{"formula": "TiSc2As3", "sg": "I4/mmm, No. 139", "case": "(1 1 0) face, 5.3 Å film", "xc": "DFT-r2SCAN", "DOS within ~0.2 eV of E_F [states/eV per atom]": 0.373}
{"formula": "InPtMg", "case": "(110) thin film, about 11 Å thick, with Cd for the outermost In", "xc": "HISS+SOC", "DOS within ~0.2 eV of E_F [states/eV per atom]": 0.357}
{"formula": "SnAu3Mg2Sr3", "sg": "Amm2, No. 38", "xc": "HSE03", "remark": "doubtful", "DOS within ~0.2 eV of E_F [states/eV per atom]": 0.519}
{"formula": "TiYGe", "sg": "I4/mmm, No. 139", "case": "(1 0 0) face, 8.0 Å film", "xc": "r2SCAN+rVV10", "DOS within ~0.2 eV of E_F [states/eV per atom]": 0.554, "spin polarisation of the electronic states near the Fermi level [%]": 37.77, "maximum atom-resolved spin moment [Bohr magnetons]": 1.544}
{"formula": "NiAs-type scandium monotelluride", "case": "(11-20) face, 6.1 Å film", "xc": "r2SCAN+SOC", "DOS within ~0.2 eV of E_F [states/eV per atom]": 0.699}
{"formula": "NiCaSb2", "sg": "P4/nmm, No. 129", "case": "(1 0 0) face, 8.6 Å film", "xc": "DFT-PBEsol", "remark": "doubtful", "DOS within ~0.2 eV of E_F [states/eV per atom]": 0.399}
{"formula": "InAu2SbBi2", "sg": "R3m, No. 160", "case": "(11-20) face, 7.1 Å film", "xc": "mBEEF", "remark": "doubtful", "DOS within ~0.2 eV of E_F [states/eV per atom]": 0.411}
{"formula": "Ti3Se2", "sg": "I4/mmm", "case": "sheet, 1 layer", "xc": "HSE06+D3(BJ)", "DOS within ~0.2 eV of E_F [states/eV per atom]": 0.274}